transition-state theory on optB88-vdW//r2SCAN+rVV10 gives bis(ethylcyclopentadienyl)ruthenium adsorbed on a full inhibitor layer of butyl(dimethylamino)dimethylsilane (bound by SiMe2(nBu)(NMe2) → SiC8H20N* + ½ H2; 1.9 per nm²) on bare Ru(0001) slab (lateral cell area: 1.57 nm²) (remark: not checked against measurements; with estimated vibrations) a Arrhenius activation energy of molecular desorption (250 °C) of 0.99 eV, a log10 of the rate constant of molecular desorption in s⁻¹ (150 °C) of 6.4, a log10 of the rate constant of molecular desorption in s⁻¹ (250 °C) of 8.7 and a log10 of the rate constant of molecular desorption in s⁻¹ (350 °C) of 10.2.

transition-state theory on r2SCAN+rVV10 gives bis(ethylcyclopentadienyl)ruthenium adsorbed on a full inhibitor layer of CF3C2H4SH (bound by CF3C2H4SH → C3H4SF3* + ½ H2; 5.6 per nm²), less one molecule per cell, on clean (100)-oriented TiN surface (lateral cell area: 1.78 nm²) (remark: not checked against measurements; with estimated vibrations) a Arrhenius activation energy of molecular desorption (250 °C) of 0.60 eV, a log10 of the prefactor of molecular desorption in s⁻¹ (250 °C) of 18.2, a log10 of the rate constant of molecular desorption in s⁻¹ (150 °C) of 11.0 and a log10 of the rate constant of molecular desorption in s⁻¹ (250 °C) of 12.4.

transition-state theory on ωB97M-V//r2SCAN+rVV10 predicts that HfCl4 adsorbed on amorphous HfO2 with 6.7 F per nm² (1.19 nm² cell) (remark: not checked against measurements; includes a rearrangement of the surface; one patch of a glass that a learned potential made; the slab has a lower form) has a Arrhenius activation energy of molecular desorption (250 °C) of 1.95 eV, a log10 of the rate constant of molecular desorption in s⁻¹ (150 °C) of -5.7, a log10 of the rate constant of molecular desorption in s⁻¹ (250 °C) of -1.2, a log10 of the rate constant of molecular desorption in s⁻¹ (350 °C) of 1.8 and a log10 of the rate constant of molecular desorption in s⁻¹ (450 °C) of 3.9.

transition-state theory on r2SCAN+rVV10 gives bis(acetylacetonato)dioxomolybdenum adsorbed on a full inhibitor layer of (dimethylamino)trimethylsilane (bound by SiMe3(NMe2) → SiC5H14N* + ½ H2; 2.0 per nm²) on bare W(110) slab (lateral cell area: 1.48 nm²) (remark: not checked against measurements; the inhibitors move aside, over an unknown barrier; with estimated vibrations) a Arrhenius activation energy of molecular desorption (250 °C) of 2.81 eV, a log10 of the prefactor of molecular desorption in s⁻¹ (250 °C) of 22.9, a log10 of the rate constant of molecular desorption in s⁻¹ (150 °C) of -10.6, a log10 of the rate constant of molecular desorption in s⁻¹ (250 °C) of -4.2 and a log10 of the rate constant of molecular desorption in s⁻¹ (350 °C) of 0.2.

transition-state theory on r2SCAN+rVV10 predicts that MoO2Cl2 adsorbed on a full inhibitor layer of octylphosphonic acid (bound by OctPO3H2 → PC8H18O3* + ½ H2; 5.9 per nm²) on bare Mo(110) slab (lateral cell area: 1.54 nm²) (remark: not checked against measurements; with estimated vibrations) has a Arrhenius activation energy of molecular desorption (400 °C) of 0.45 eV, a log10 of the prefactor of molecular desorption in s⁻¹ (400 °C) of 16.4, a log10 of the rate constant of molecular desorption in s⁻¹ (250 °C) of 12.0 and a log10 of the rate constant of molecular desorption in s⁻¹ (400 °C) of 13.0.

transition-state theory on r2SCAN+rVV10 predicts that Co(CO)3(NO) adsorbed on a-SiO2 with a surface OH coverage of 4.1 per nm² (lateral cell area: 1.45 nm²) (remark: not checked against measurements; one patch of a glass that a learned potential made; the slab has a lower form) has a Arrhenius activation energy of molecular desorption (250 °C) of 0.59 eV, a log10 of the prefactor of molecular desorption in s⁻¹ (250 °C) of 17.6, a log10 of the rate constant of molecular desorption in s⁻¹ (150 °C) of 10.5, a log10 of the rate constant of molecular desorption in s⁻¹ (250 °C) of 11.9 and a log10 of the rate constant of molecular desorption in s⁻¹ (350 °C) of 12.8.

transition-state theory on r2SCAN+rVV10 gives tricarbonyl(2,3-dimethylbutadiene)ruthenium adsorbed on adsorbate-free amorphous Al2O3 (lateral cell area: 1.11 nm²) (remark: one patch of a glass that a learned potential made) a Arrhenius activation energy of molecular desorption (250 °C) of 1.14 eV, a log10 of the prefactor of molecular desorption in s⁻¹ (250 °C) of 19.4, a log10 of the rate constant of molecular desorption in s⁻¹ (150 °C) of 5.8, a log10 of the rate constant of molecular desorption in s⁻¹ (250 °C) of 8.4, a log10 of the rate constant of molecular desorption in s⁻¹ (350 °C) of 10.2 and a log10 of the rate constant of molecular desorption in s⁻¹ (450 °C) of 11.4.

transition-state theory on r2SCAN+rVV10 gives (cyclopentadienyl)trimethoxohafnium adsorbed on distorted cubic TaN(100), bare (lateral cell area: 1.54 nm²) (remark: not checked against measurements; a structure isn't fully relaxed; the ideal slab's distortion is peculiar to this cell) a Arrhenius activation energy of molecular desorption (250 °C) of 4.47 eV, a log10 of the prefactor of molecular desorption in s⁻¹ (250 °C) of 23.6, a log10 of the rate constant of molecular desorption in s⁻¹ (150 °C) of -29.7, a log10 of the rate constant of molecular desorption in s⁻¹ (250 °C) of -19.5, a log10 of the rate constant of molecular desorption in s⁻¹ (350 °C) of -12.6 and a log10 of the rate constant of molecular desorption in s⁻¹ (450 °C) of -7.6.

transition-state theory on r2SCAN+rVV10 predicts that tetrakis(ethylmethylamido)hafnium adsorbed on Si(100)-2×1 fully covered by H–Si–Si–OH dimers with the same orientation along the row (lateral cell area: 1.18 nm²) (remark: not checked against measurements; crowded by its periodic images) has a Arrhenius activation energy of molecular desorption (250 °C) of 1.18 eV, a log10 of the prefactor of molecular desorption in s⁻¹ (250 °C) of 22.2, a log10 of the rate constant of molecular desorption in s⁻¹ (150 °C) of 8.0, a log10 of the rate constant of molecular desorption in s⁻¹ (250 °C) of 10.8 and a log10 of the rate constant of molecular desorption in s⁻¹ (350 °C) of 12.6.

transition-state theory on rev-vdW-DF2//r2SCAN+rVV10 gives AlCl3 adsorbed on a full inhibitor layer of aniline (bound by aniline → C6H6N* + ½ H2; 5.4 per nm²), less one molecule per cell, on bare Cu(111) slab (lateral cell area: 1.48 nm²) (remark: not checked against measurements; it binds more strongly between the inhibitors; rates may be too high at low temperature; with estimated vibrations) a Arrhenius activation energy of molecular desorption (250 °C) of 0.79 eV, a log10 of the rate constant of molecular desorption in s⁻¹ (150 °C) of 7.0, a log10 of the rate constant of molecular desorption in s⁻¹ (250 °C) of 8.8 and a log10 of the rate constant of molecular desorption in s⁻¹ (350 °C) of 10.0.